Computed values

Calculations on PbSn in R-3m (+3% biaxial strain in the (10-10) plane, other dimensions held) with PBEsol yield a density of states within about 0.2 eV of the Fermi energy of 0.546 states/eV per atom, a mean Fermi velocity ⟨v_F⟩ of 12.64 10⁵ m/s and an average in-plane stress (σ_xx + σ_yy)/2 (tensile > 0) of 2.620 GPa.
Calculations on HfSnO4 in P-4m2, No. 115 with revPBE (remark: doubtful: it includes the strain energy of another functional's geometry) yield a formation energy of -2.26 eV/atom.